compound & symmetry & theory & theoretical E_g [eV] \\
\hline
hexagonal CuSbSr & P63/mmc, #194 & SCAN & 0.00 \\